Simulation summary

According to r2SCAN+rVV10 on rescaled rev-vdW-DF2 geometries, a substitutional Ir impurity at a lattice site 4.5 Å beneath the (0001) surface of Ti (remark: the same calculation in rev-vdW-DF2 missed its lab check on pure metals; magnetic, but relaxed without spin) has a substitution energy of Ir for Ti relative to bulk Ir and bulk Ti of -1.55 eV. At the PBEsol on r2SCAN geometries level, an Zr atom occupying an Ti site in amorphous TiSi (mean over sites) (remark: not checked against measurements; a learned potential made the glass) shows a formation energy of the substitutional atom, bulk Zr and Ti references of -0.11 eV. According to rev-vdW-DF2, one scandium atom replacing a host atom in the outermost atomic plane of the stepped (10-15) face of ruthenium (remark: this method missed its lab check on pure metals) has a substitution energy of Sc for Ru relative to bulk Sc and bulk Ru of -2.18 eV and a segregation energy E_seg with respect to the same type of site at a depth of 3.9 Å (negative if this site is favoured) of -1.63 eV. According to RPBE on r2SCAN geometries, vanadium in place of an titanium atom in amorphous TiB2 (mean over sites) (remark: not checked against measurements; a learned potential made the glass) has a formation energy of the substitutional atom, bulk V and Ti references of 0.47 eV. According to r2SCAN+rVV10 on rescaled rev-vdW-DF2 geometries, Br in place of one Ti atom 3.1 Å below the Si/Ti-terminated TiSi(210) surface (axes b < c < a, Br relaxes off the site) (remark: the same calculation in rev-vdW-DF2 missed its lab check on pure metals) has a ΔE for host + HBr(g) → host with Br replacing one Ti + ½ H2(g) + Ti(s) of 5.13 eV and a segregation energy E_seg with respect to the same type of site at a depth of 5.1 Å (negative if this site is favoured) of -1.16 eV. According to RPBE on r2SCAN geometries, an P atom occupying an Ti site in amorphous TiSi (mean over sites) (remark: not checked against measurements; a learned potential made the glass) has a formation energy of the substitutional atom, bulk P and Ti references of 1.17 eV. At the RPBE on r2SCAN geometries level, an Bi atom occupying an Ta site in amorphous Ta50C25N25 (mean over sites) (remark: not checked against measurements; a learned potential made the glass) shows a formation energy of the substitutional atom, bulk Bi and Ta references of 4.49 eV. According to BEEF-vdW on rescaled rev-vdW-DF2 geometries, a substitutional Mn impurity at a lattice site 5.2 Å beneath the (111) surface of Mo (remark: the same calculation in rev-vdW-DF2 missed its lab check on pure metals) has an energy of substituting a free manganese atom for molybdenum, with the removed atom going to solid molybdenum of -2.74 eV. At the rev-vdW-DF2 level, Ag_Al in NiAl(100) (Al-terminated, top-plane site) (remark: this method missed its lab check on pure metals; the clean slab may be magnetic) shows a substitution energy of Ag for Al relative to bulk Ag and bulk Al of 0.10 eV. At the BEEF-vdW on rescaled rev-vdW-DF2 geometries level, a substitutional Pd impurity at a lattice site 4.1 Å beneath the (111) surface of Cu (remark: the same calculation in rev-vdW-DF2 missed its lab check on pure metals) shows a substitution energy of Pd for Cu relative to bulk Pd and bulk Cu of -0.43 eV. At the BEEF-vdW on rescaled rev-vdW-DF2 geometries level, a substitutional Sc impurity at a lattice site 4.6 Å beneath the (100) surface of W (remark: the same calculation in rev-vdW-DF2 missed its lab check on pure metals) shows a substitution energy of Sc for W relative to bulk Sc and bulk W of 0.68 eV. According to rev-vdW-DF2, Rh on one top-plane Si site of the Si-terminated C49-TiSi2(021) surface (axes a < c < b, Rh relaxes off the site) (remark: this method missed its lab check on pure metals; the real surface would probably be partly covered by its own adatoms; not fully relaxed) has a substitution energy of Rh for Si relative to bulk Rh and bulk Si of 0.32 eV and a segregation energy E_seg with respect to the same type of site at a depth of 5.4 Å (negative if this site is favoured) of -0.38 eV. At the rev-vdW-DF2 level, Ni/Si-terminated NiSi(010) with one Si atom 5.0 Å below the surface replaced by Sc (axes b < a < c) (remark: this method missed its lab check on pure metals) shows a substitution energy of Sc for Si relative to bulk Sc and bulk Si of 0.29 eV. According to BEEF-vdW on rescaled rev-vdW-DF2 geometries, Ir in place of one W atom 1.2 Å below the Si-terminated tetragonal WSi2(112) surface (remark: the same calculation in rev-vdW-DF2 missed its lab check on pure metals) has a substitution energy of Ir for W relative to bulk Ir and bulk W of -0.60 eV and a segregation energy E_seg with respect to the same type of site at a depth of 5.1 Å (negative if this site is favoured) of -0.70 eV. At the PBEsol on r2SCAN geometries level, an Li atom occupying an Zr site in amorphous Cu50Zr50 (mean over sites) (remark: not checked against measurements; a learned potential made the glass; only 1 site gave a value) shows a formation energy of the substitutional atom, bulk Li and Zr references of 0.66 eV.